DFT results

Formula & Space group & System & Method & Isomer shift against Ru metal (Ru) [mm/s] & Quadrupole coupling (Ru) [mm/s] & Field gradient Vzz (Ru) [×10²¹ V/m²] & Field gradient's asymmetry (Ru) \\
\hline
tetragonal chromium manganese ruthenium germanide CrMnRuGe & I-4m2 & Ru-99 Mossbauer data & r2SCAN meta-GGA & -0.33 & -0.21 & -2.70 & 0.00 \\
monoclinic La-Ru-Rh compound La$_{6}$Ru$_{2}$Rh & C2/m & Ru-99 Mossbauer data & r2SCAN meta-GGA & 0.33 & -0.43 & -5.55 & 0.10 \\
La8Ru2C & C2/m & 99Ru Mössbauer spectrum & r2SCAN meta-GGA & 0.17 & -0.74 & -9.60 & 0.19 \\